DFT results

HSE06 run on PbMgBr4 [I4_1/a] finished: computed least direct gap = 4.62 eV
r²SCANh run on LuCuO2 [P63/mmc] finished: computed least direct gap = 3.82 eV, density = 7.77 g/cm³
r²SCAN+rVV10 run on KAgFe2Te4 [P2] finished: computed least direct gap = 0.80 eV
r²SCAN+rVV10 run on KFeTaN3 [Cc] finished: computed least direct gap = 1.53 eV
HSE06 run on LiCaBi [Pnma] finished: computed least direct gap = 1.10 eV
HSE06 run on Gd2Ti2O7 [Fd-3m] finished: computed least direct gap = 4.54 eV, density = 6.62 g/cm³ [observed: band gap = 3.5 eV (cubic pyrochlore), density = 6660 kg/m³]
r²SCAN+U run on Mn3F8 [P2] finished: computed least direct gap = 1.29 eV
HSEsol run on TlBSe3 [Cc] finished: computed least direct gap = 2.13 eV, density = 6.29 g/cm³, energy above competing phases = 1 meV/atom
HSE06 run on iron oxyfluoride [Cm] finished: computed least direct gap = 3.75 eV, density = 4.52 g/cm³ [observed: FeOF (rutile, P42/mnm): density = 4.53 g/cm³ (directly observed density)]
HSE06 run on TlAuSe [Cmcm] finished: computed least direct gap = 1.06 eV
HSE06 run on Li3Mg2ZnN3 [Imm2] finished: computed least direct gap = 3.01 eV
HSE06 run on NaLuS2 [R-3m] finished: computed least direct gap = 4.31 eV